DFT results

Crystal, Space group, Case, Functional, Remark, Result
cubic BZO, -, -0.8% biaxial strain in the (110) plane, rigid-ion Morse (force field), -, total energy per atom referenced to zero strain 2.061 meV/atom; avg. in-plane stress (+ = tension) -2.837 GPa
Al1 In1 Sb2, P4̄m2, -1.5% biaxial strain in the (001) plane, TPSS, -, total energy per atom referenced to zero strain 3.452 meV/atom; avg. in-plane stress (+ = tension) -1.071 GPa
Al1 Ga3 O6, R3, "+2.4% uniaxial strain along [1-100], other dimensions held", MACE-MPA-0+D3(BJ) (machine-learned potential), -, total energy per atom referenced to zero strain 6.384 meV/atom; applied uniaxial stress (σ > 0 for tension) 8.725 GPa
Cl1 F1 Li2, P4/mmm, -1.5% uniaxial strain along [100], PET-OMAD-S (machine-learned potential), -, total energy per atom referenced to zero strain 0.690 meV/atom; applied uniaxial stress (σ > 0 for tension) -1.178 GPa
S2 Te1 Zn3, I4̄m2, -3% biaxial strain in the (001) plane, Stillinger-Weber (force field), -, total energy per atom referenced to zero strain 18.14 meV/atom; avg. in-plane stress (+ = tension) -4.140 GPa
C1 N1 Ti2 V2, C2/m, "+1% biaxial strain in the (001) plane, other dimensions held", PET-OMAD-S (machine-learned potential), -, total energy per atom referenced to zero strain 3.832 meV/atom; avg. in-plane stress (+ = tension) 5.276 GPa
Ge1 S3 Se1 Sn1, P1, -1.5% biaxial strain in the (001) plane, r2SCAN, -, total energy per atom referenced to zero strain 0.430 meV/atom; avg. in-plane stress (+ = tension) -0.167 GPa
Ag1 Cu5 Ni1 Pt1, Pmm2, "+1.5% uniaxial strain along [001], other dimensions held", SevenNet-0 (machine-learned potential), -, total energy per atom referenced to zero strain 1.727 meV/atom; applied uniaxial stress (σ > 0 for tension) 2.824 GPa
O6 Sn1 Sr2 Ti1, I4/m, +2% uniaxial strain along [001], PBE, -, total energy per atom referenced to zero strain 3.259 meV/atom; applied uniaxial stress (σ > 0 for tension) 4.078 GPa
Co2 Hf1 Si2, I4/mmm, -1.2% biaxial strain in the (001) plane, PBEsol, doubtful, total energy per atom referenced to zero strain 4.402 meV/atom
Al1 Ga1 In1 P3, P3m1, "+2% biaxial strain in the (0001) plane, other dimensions held", PBEsol, -, total energy per atom referenced to zero strain 9.856 meV/atom; avg. in-plane stress (+ = tension) 3.449 GPa
As2 In5 Sb3, I4̄m2, -0.75% biaxial strain in the (001) plane, vdW-DF2, doubtful, total energy per atom referenced to zero strain 0.575 meV/atom
molybdenum(IV) sulfide, -, "sheet, -0.8% biaxial strain in its plane", REBO (force field), -, total energy per atom referenced to zero strain 2.347 meV/atom; avg. in-plane σ2D (tension > 0) -1.647 N/m
O8 Si3 Sn1, Cmmm, -1% biaxial strain in the (001) plane, PET-OMat-S (machine-learned potential), -, total energy per atom referenced to zero strain 2.309 meV/atom; avg. in-plane stress (+ = tension) -4.188 GPa
Ge3 Sn1, P4̄m2, +1% biaxial strain in the (100) plane, MACE-MPA-0 (machine-learned potential), -, total energy per atom referenced to zero strain 1.610 meV/atom; avg. in-plane stress (+ = tension) 0.975 GPa
In4Te2SeS, I-4m2, +4.5% biaxial strain in the (001) plane, PET-MAD-S 1.6 (machine-learned potential), -, total energy per atom referenced to zero strain 23.17 meV/atom; avg. in-plane stress (+ = tension) 2.648 GPa
B2 Co1 Mn1, Pmn2₁, +0.5% uniaxial strain along [100], PET-OMat-S (machine-learned potential), -, total energy per atom referenced to zero strain 0.205 meV/atom; applied uniaxial stress (σ > 0 for tension) 1.625 GPa
titania-B, -, +0.8% biaxial strain in the (001) plane, GFN1-xTB (tight binding), -, total energy per atom referenced to zero strain 1.203 meV/atom; avg. in-plane stress (+ = tension) 2.265 GPa
N3 Sc2 Y1, P3̄m1, +1% biaxial strain in the (0001) plane, SevenNet-l3i5 (machine-learned potential), -, total energy per atom referenced to zero strain 2.953 meV/atom; avg. in-plane stress (+ = tension) 3.726 GPa
Al1 In1 N2, P3m1, +0.75% uniaxial strain along [0001], r2SCAN, -, total energy per atom referenced to zero strain 0.653 meV/atom; applied uniaxial stress (σ > 0 for tension) 2.275 GPa
In8N7As, Cm, +1% biaxial strain in the (100) plane, PET-MAD-S 1.6 (machine-learned potential), -, total energy per atom referenced to zero strain 2.213 meV/atom; avg. in-plane stress (+ = tension) 2.037 GPa
In2Ga2SSe3, P3m1, "+1.5% uniaxial strain along [1-100], other dimensions held", r2SCAN+D4, -, total energy per atom referenced to zero strain 1.514 meV/atom; applied uniaxial stress (σ > 0 for tension) 1.214 GPa
Br2 Cd3 Cl2 F2, Fmmm, -1% uniaxial strain along [010], PET-OMAD-S+D3(BJ) (machine-learned potential), -, total energy per atom referenced to zero strain 0.424 meV/atom; applied uniaxial stress (σ > 0 for tension) -0.499 GPa
P6 Pb1 Sn2 Zn3, P4̄m2, -2.4% biaxial strain in the (100) plane, SevenNet-l3i5 (machine-learned potential), -, total energy per atom referenced to zero strain 9.776 meV/atom; avg. in-plane stress (+ = tension) -2.746 GPa